| compound | space group | functional | maximum spin magnetic moment on a single atom [μ_B] |
|---|---|---|---|
| V₂RbCsF₁₀ | Pmc2₁ | PBE+U | 0.990 |